Simulation summary

Crystal	Space group	System	Theory	Remark	Result
ordered Ta0.5Nb0.5C	C2/m	-	SevenNet-0 (machine-learned potential)	-	mean atomic volume 11.3 Å³ per atom
In3P2As	Cm	-	PBEsol	-	bulk modulus 63 GPa
(0 0 1) Ti2NbN3 surface	Immm	9.1 Å thick film	PBE	doubtful: it includes the strain energy of another functional's geometry	E_surf 2.48 J/m^2
(1 0 0) ZrNiGe2 surface	Pmn21	7.9 Å thick film	rSCAN	doubtful: it includes the strain energy of another functional's geometry	E_surf 1.34 J/m^2